Computed values

r2SCAN run on asymmetric 52.2° Σ75 CSL boundary (3 -4 0)/(2 -11 10) decorated with fluorine in NiAl (structure type CsCl), lowest-energy configuration from the search, coverage 3.25 nm⁻² (remark: not checked against measurements; the solute changed the boundary's structure; counted from an added atom in the bulk, though it's lower there on a host's site; a lower structure may exist) finished: segregation energy from an interstitial site in bulk NiAl (negative if bound) (mean per solute atom) = -3.49 eV
RPBE ΔSCF on r²SCAN+rVV10 geometries run on clean (111) surface of copper, Si atom (bonded to 2 H and 2 C, and to 2 Cu of the surface) of intact adsorbed SiH2Me2, areal coverage of 1.14 per square nanometer (remark: its lab check passed, but had no case like this) finished: BE(Si 2p3/2) relative to the Fermi edge with single-line experimental calibration = 100.26 eV
HSE06 run on wurtzite CdSe, Au on the Cd site (remark: spin-orbit coupling matters here, and is left out; less sure for a partly filled d or f shell) finished: acceptor ionization energy (0/-1) = 0.69 eV, (0/-1) acceptor level below the conduction band = 0.89 eV
r2SCAN run on indium zinc oxide (amorphous, 2 In per 1 Zn), In atom (with a share of the trapped electrons; neighbours O at 2.06, 2.14 and 2.16 Å; nearest metal Zn at 2.99 Å; 1.23 Å from the defect) at an O vacancy (charge 0; the missing O was bonded to 3 In and 1 Zn; nearest metals In at 1.2 Å, In at 2.2 Å, In at 2.4 Å, Zn at 2.6 Å and In at 3.6 Å) (remark: such values missed their lab check, which had only other elements; a learned potential made the glass; it may ionize in a larger cell) finished: ¹¹⁵In nuclear quadrupole coupling constant (C_Q) = -233 MHz, η (EFG) = 0.81
LAK on r²SCAN geometries run on amorphous Ga-Zn oxide (Ga:Zn = 2:1), O atom (neighbours Ga at 1.92 Å (which has 5 O), Ga at 1.94 Å (3 O), Zn at 2.02 Å (4 O), Zn at 2.08 Å (5 O); 2.94 Å from the defect) at an O vacancy holding two H (charge 0; as two H on metals; the missing O was bonded to 2 Ga and 2 Zn; nearest metals Ga at 2.2 Å, Ga at 2.4 Å, Zn at 2.5 Å, Zn at 2.6 Å and Ga at 3.6 Å) (remark: such values missed their lab check; a learned potential made the glass) finished: ¹⁷O C_Q = -2.72 MHz, η (EFG) = 0.31
rev-vdW-DF2 run on S on Sb's site in free-standing monolayer antimonene (buckled honeycomb) (remark: such values missed their lab check) finished: (+1/0) donor level above the valence band = 0.32 eV, donor ionization energy (+1/0) = 0.90 eV, (+1/0) charge transition level relative to the vacuum level = -4.63 eV, acceptor ionization energy (0/-1) = 1.07 eV, (0/-1) acceptor level below the conduction band = 0.15 eV, (0/-1) charge transition level relative to the vacuum level = -3.88 eV
B3LYP-D4/C-PCM run on first intermediate in the aqueous cleavage of the Si-O bond of Si(C6H5)(OH)2-OSiH3 (a cluster model of a low-k film or a silane's monolayer) by water, 3 further explicit waters, in pure water, associative path; at this point: adduct finished: interatomic distance r(Si-O) for the bond to the departing group = 1.724 Å
r²SCAN+rVV10 run on Pca2₁ HfO2 with 6.25% Gd on cation sites, compensated by vacancies on 1.56% of O sites, ε = -2% (biaxial), (001) film, Hf30Gd2O63 SQS supercell, uniform P reversal, oxygen moving across the cation planes via a Pbcm structure finished: average displacement of the anions with respect to the cations = 0.692 Å, path-averaged dynamical charge of the anion = -1.98 e
r²SCAN+rVV10 run on diamond(111)-H, every outermost C atom singly capped by H, surface C atom (bonded to 3 C, and to Zn of the adsorbate; level with the adsorbate-free surface's top heavy atom) beside the adsorbed product of the step C-H* + ZnEt2 → C-ZnEt* + C2H6, areal coverage of 1.14 per square nanometer (remark: the product may have lower forms) finished: minimum bond distance r_min(C–C) = 1.53 Å, longest C–C bond length = 1.54 Å, distance from surface C to the bonded Zn atom of the adsorbate = 1.97 Å
rev-vdW-DF2 run on reaction Rh(EtCp)(chd)* → Rh(chd)* + (EtCp)* on Rh(111) precovered with 7.6 O per nm², 1.57 nm² cell, chd: 1,3-cyclohexadiene (remark: the layer has a lower arrangement that the search missed; counts from the reactant's rearranged layer; the top may be too high, as its layer is in a higher form than the reactant's; the search may have missed a lower arrangement of the layer; DFT didn't follow the whole path) finished: transition-state Rh–C bond length for the bond being broken = 2.16 Å, abs(ν_imag) at the TS, rigid slab = 47 cm^-1, net charge on the adsorbate at the saddle point (Bader partitioning) = 0.95 e, zero-point energy correction to the forward activation energy = -0.01 eV
PBEsol run on CuAl2 (space group #140), nickel atoms randomly occupying copper lattice sites, concentration 19% on the copper sublattice, 6.2 per 100 sites overall finished: atomic RMSD from ideal lattice sites = 0.04 Å, maximum principal strain of any cell against the equal-volume ideal crystal, uncertainty up to 2 percentage points = 0.6 %
r²SCAN ΔSCF on r²SCAN+rVV10 geometries run on (010) β-Ga2O3 hydroxylated to 5.8 bridging and 5.8 terminal OH/nm², O atom (in C2H5O; bonded to C, and to Ga of the surface; accepting an H bond from O) of the adsorbed product of the step OH* + EtOH → OEt* + H2O, areal coverage of 0.73 per square nanometer (remark: not checked against measurements; the product may have lower forms) finished: ΔEB O 1s relative to gas-phase EtOH O bonded to H and C = -2.71 eV, initial-state part of the O 1s shift (relative to O bonded to H and C in gaseous EtOH) = -0.24 eV, final-state (screening) part of the O 1s shift (relative to O bonded to H and C in gaseous EtOH) = -2.47 eV